BiSSbTe2, sheet | DFT-PBE | ⟨dNN⟩: 2.921 Å | z_max − z_min of the atomic positions: 7.272 Å | lattice constant a: 4.247 Å | cell length b: 7.361 Å | mean S–neighbor distance (3 nearest neighbors): 2.756 Å
3R-moly disulfide [R3m], sheet, 3L | DFT (LDA) | electron band mass: 0.73 mₑ
hexagonal CoIn9KNi [P-6m2] | MACE-MPA-0 (machine-learned potential) | average volume per atom: 24.7 Å³ per atom
rhombohedral Ba2ClP(11-20) slab [R-3m], 4.6 Å thick layer | DFT-r2SCAN | E_vac − E_CBM: 1.36 eV